First-principles data

1. Ca3Pd4P4 [Pmmm]: linear response in PBEsol dimensionless e-ph coupling constant 0.38
2. cubic Cu₆FeO₈ [Fm3̄m, no. 225]: r2SCAN+U mean atomic volume 12.4 Å3/atom
3. orthorhombic InAsTe [Pnma, no. 62]: AMSET (on r2SCAN's bands) electron mobility in the cell 590.3 cm²/Vs, μ_p in the cell 209.9 cm²/Vs
4. Li3RhAl4 [Im-3m], (211) surface: r2SCAN vacuum work function 3.54 eV